Calculated properties

## Zn2SiO4 (zinc silicate) (I-42m, No. 121), (100) slab, 11.8-Å-thick slab
DFT (LDA) results
electron affinity χ: 5.73 eV

## GaAl2PSb2 (Cm), (010) surface, 6.3 Å film
r2SCAN+D3(BJ)-ATM results
electron affinity χ: 4.88 eV

## (010) ordered AlP0.8Sb0.2 surface (Cm, No. 8), 7.9-Å-thick slab
HSE12s results
electron affinity χ: 4.19 eV

## (0001) hexagonal potassium bismuthide surface (P63/mmc, No. 194), 16.3-Å-thick slab
DFT-HSE06 results
electron affinity χ: 1.98 eV

## Sr2ZnPAs (Cmc21), (110) surface, 16.3 Å film
DFT-HSE06 results
electron affinity χ: 1.72 eV

## ZrPt2S6 (C2/m, No. 12), atomically thin sheet, 1-layer-thick film
r2SCAN+D3(BJ)+SOC results
electron affinity χ: 4.79 eV

## TiGeTe4, neutral tellurium-on-titanium antisite in a sheet, cell size N_atoms = 36
HSEsol+SOC results
remark: doubtful
electron affinity χ: 3.94 eV

## alpha-CsReO4 (I41/amd), (001) surface, 7.3 Å film
TPSS results
electron affinity χ: 2.81 eV

## GaTaO4 (Pna21), (010) surface, 9.3 Å film
DFT-r2SCAN results
electron affinity χ: 4.53 eV

## (11-20) ordered In0.75Al0.25As surface (P3m1, No. 156), 8.4-Å-thick slab
DFT (LDA) results
electron affinity χ: 4.10 eV

## (001) TeSe surface (P212121, No. 19), 11.2-Å-thick slab
DFT-r2SCAN results
electron affinity χ: 4.05 eV

## Hf2TiS5Se, atomically thin sheet
DFT-HSE06 results
electron affinity χ: 5.24 eV

## (100) Sr2Cu2ZnO2S2 surface (I4/mmm, No. 139), 6.0-Å-thick slab
MS-PBEl results
electron affinity χ: 3.09 eV

## K2CdSiTe4, (100) slab, roughly 13 angstroms thick, using the ordered phase's crystallographic axes, outermost tellurium atoms replaced by sulfur
DFT (LDA) results
electron affinity χ: 3.55 eV

## (110) Cu2HgSiS2Se2 surface (Fmm2, No. 42), 5.6-Å-thick slab
DFT-r2SCAN results
electron affinity χ: 4.70 eV

## Sr2CoCuP2 (P-6m2), (11-20) surface, 3.9 Å film
HSE12s results
electron affinity χ: 2.22 eV

## AlSCl, neutral aluminum-site vacancy in a sheet, cell size N_atoms = 36
HSEsol results
remark: doubtful
electron affinity χ: 6.82 eV

## SnGeBi4Te8, sheet
r2SCAN+SOC results
electron affinity χ: 4.86 eV

## (11-20) MgSnCoF6 surface (P312, No. 149), 5.3-Å-thick slab
DFT-HSE06 results
electron affinity χ: 2.46 eV

## CaPb2Br6, atomically thin sheet
HISS results
electron affinity χ: 3.70 eV

## HgI2 (mercuric iodide), atomically thin sheet
BEEF-vdW results
electron affinity χ: 4.66 eV

## (11-20) MgPbSnSe3 surface (P3m1, No. 156), 8.3-Å-thick slab
DFT (LDA) results
electron affinity χ: 3.80 eV

## Cs2Cd2SPo2 (C2/m), (010) surface, 9.4 Å film
DFT-r2SCAN results
electron affinity χ: 2.87 eV

## (100) CaTl2Br4 surface (C2/m, No. 12), 18.3-Å-thick slab
r2SCAN+SOC results
electron affinity χ: 2.85 eV